low-density non-crystalline InGaZnO4 (mass density 4.75 g/cm³), Ga atom (bonded to 4 O; 3.22 Å from the defect) at interstitial H (charge -1; as H on metal; nearest metals Ga at 1.6 Å, Zn at 2.1 Å, Ga at 3.2 Å, Zn at 3.4 Å and In at 3.7 Å) by DFT-r2SCAN (remark: such values missed their lab check; a learned potential made the glass; usually not the lowest form at this charge; the sign means little, as η is near 1) => ⁷¹Ga quadrupole coupling C_Q (eQV_zz/h) 14.6 MHz, electric-field-gradient (EFG) asymmetry η 0.93